Simulation summary

| Compound | Space group | System | Functional | Remark | Electron work function [eV] |
|---|---|---|---|---|---|
| scandium bismuth telluride (Sc3BiTe2) | I4/mmm | (110) facet, 8.8 Å thin film | r²SCAN | - | 3.3 |
| intermetallic CoNi2Al4 | R-3m | (0001) facet, 19.4 Å thin film | r²SCAN+rVV10 | - | 4.3 |
| intermetallic MgAg2Zn | Fm-3m | (110) facet, 11.3 Å thin film | vdW-DF3-opt2 | - | 4.5 |
| manganese germanide (Mn3Ge) | P6_3/mmc | (10-11) facet, 9.0 Å thin film | PBEsol | doubtful | 3.9 |
| intermetallic ZrCd3 | Pm-3m | (111) facet, 12.5 Å thin film | LDA | - | 4.0 |
| intermetallic Pd6ZnIn5 | C2/m | (010) facet, 20.5 Å thin film | HSE06 | - | 4.5 |
| yttrium chromium carbide (Y2Cr2C3) | C2/m | (010) facet, 5.0 Å thin film | PBEsol | - | 3.9 |
| intermetallic Ru2Co5 | R-3m | (0001) facet, 14.2 Å thin film | r²SCAN+rVV10 | - | 5.4 |
| intermetallic CuIn5 | I4/mcm | (100) facet, 7.0 Å thin film | r²SCAN+SOC | - | 4.1 |
| intermetallic Sr2Cu | C2/m | (010) facet, 8.6 Å thin film | HSE06 | - | 2.7 |
| intermetallic WIr3Co2 | - | (110)-oriented film, thickness ≈ 8 Å, indices referred to the ordered cell | PBEsol | - | 4.9 |
| intermetallic MoAl4 | I4/m | (100) facet, 9.8 Å thin film | r²SCAN | - | 4.7 |
| beryllium osmium silicide (BeOsSi) | I4mm | (100) facet, 8.9 Å thin film | PBEsol | - | 4.6 |
| Sc2Mn2CSi2 | I4/mmm | (100) facet, 5.7 Å thin film | PBEsol | - | 4.0 |
| niobium titanium telluride (NbTi2Te6) | C2/m | two-dimensional crystal, 2 layers thick | rev-vdW-DF2 | - | 4.9 |
| intermetallic BaMgAuGa2 | Imm2 | (100) facet, 11.1 Å thin film | MS-PBEl | - | 3.3 |